Computed values

Crystal & Space group & Case & Functional & Remark & Result \\
\hline
TiGaO$_3$ & R3c & - & rVV10 & - & net magnetization 0.20 μ_B/atom \\
In$_7$P$_6$Sb & P1 & neutral P vacancy (site 6 of 6), pure-element reservoirs, 28-atom supercell & MACE-MPA-0 (machine-learned potential) & - & E$_f$ 1.95 eV \\
V$_2$CuNi$_5$ & Cmmm & - & SevenNet-l3i5 (machine-learned potential) & - & G$_{VRH}$ 62.99 GPa; Young's modulus E in the Hill approximation 171.2 GPa; max. Γ phonon freq. (computed cell) 289.8 cm^-1; Voigt-Reuss-Hill Poisson ratio ν$_{VRH}$ 0.359; longitudinal sound velocity v$_l$ (polycrystalline) 5.812 km/s; v$_t$ (polycrystal) 2.724 km/s \\
CaMg$_3$O$_4$ & Pmmm & neutral O vacancy (site 3 of 3), periodic cell with 32 atoms & DFT (r2SCAN) & - & calculated largest energy gap near the Fermi level 2.681 eV; calculated ε(lowest unoccupied) − ε(highest occupied) 2.607 eV \\
YbAu$_4$ & C2/m & Cd-for-Au substitution, 1/24 substitution & hybrid DFT (HSE06) & doubtful: it includes the strain energy of another functional's geometry & substitution energy E$_{sub}$ -0.10 eV \\
Rh$_2$Cu$_2$Zn$_3$ & R$\bar{3}$m & (0001) face, 6.0 Å thin film & MS-PBEl & - & WF 4.42 eV \\
Bi$_2$OS$_2$ & C2/m & 2D slab, layer count 1 & r2SCAN+D3(BJ) & - & electron effective mass 0.64 mₑ \\
BaAuSb & P6$_3$/mmc & neutral Sb vacancy, pure-element reservoirs, 24-atom supercell & PET-MAD-S 1.6 (machine-learned potential) & - & E$_f$ 2.72 eV \\